DFT results

## thermal atomic layer deposition of Ru on Ru(0001) using RuCl4, CH3CH2I and H2, pulsed in that order, doses: 10 Pa for 2 s then 100 Pa for 10 s then 100 Pa for 10 s, with 5 s purges
a mean-field microkinetic model on RPBE//rev-vdW-DF2 (worse than guessing on published processes) results
remark: this model missed its lab check; self-limited growth
net Ru growth per cycle (200 °C): 0.20 atoms/nm²
net Ru growth per cycle (300 °C): 0.79 atoms/nm²
net Ru growth per cycle (400 °C): 1.6 atoms/nm²